DFT results

GW (G0W0 from HSE06) gives Ca5Bi2O2 [P4/mmm] (biaxially strained by +3.6% in the (001) plane) a calculated min. direct gap of 2.293 eV and a median optical transition energy of 5.195 eV.
HSE06@PBE gives Li14P2N6O3 [P-3] a calculated min. direct gap of 5.323 eV.
DD-RSH-CAM gives Li2MoS4 [I-42m] a calculated min. direct gap of 3.165 eV.
hybrid DFT (HSE06) gives AlO [P41212] (cell parameters taken from GaO) a calculated min. direct gap of 4.182 eV.
DD-r2SCANH predicts that CH3Cl [P21/c] (at 4 GPa) has a calculated min. direct gap of 8.811 eV.
GW (G0W0 from r2SCAN) predicts that LiBa4TaNb2O12 [I4/mmm] (on the lattice of LiSr4TaNb2O12) has a calculated min. direct gap of 4.244 eV.
hybrid DFT (HSE06) predicts that orthorhombic Bi2Se3 [Pnma] (-1.5% uniaxial strain parallel to [010]) has a calculated min. direct gap of 1.555 eV. Measurements on unstrained Bi2Se3 (tetradymite, R-3m) find a band gap of 0.27 eV (298 K).
GW (G0W0 from r2SCAN) gives Pb2H2Cl4 [P21/c] a calculated min. direct gap of 2.561 eV.
DFT (LDA) gives Bi2CN2O2 [P63/mmc] a calculated min. direct gap of 2.136 eV.
hybrid DFT (HSE06) gives Bi3GaS3Te3 [Pm] (cell parameters taken from Bi3SbS3Te3) a calculated min. direct gap of 1.230 eV.
rVV10 predicts that C20H18 [C2] (biaxially strained by +3.6% in the (001) plane) has a calculated min. direct gap of 3.028 eV.
hybrid DFT (HSE06) gives Na5CuAs2 [R-3m] a calculated min. direct gap of 1.216 eV.
PBEsol0 gives BaPbSn2O6 [Amm2] a calculated min. direct gap of 3.432 eV.
HISS gives C18H8N4S2 [C2/m] (at 1 gigapascals) a calculated min. direct gap of 2.074 eV.
r2SCAN+rVV10 gives Zr2Hf2PtSe10 [P3m1] (+0.75% uniaxial strain parallel to [11-20]) a calculated min. direct gap of 1.062 eV.
evGW0@PBEsol gives Ga3Al4P6As [R3m] a calculated min. direct gap of 2.531 eV.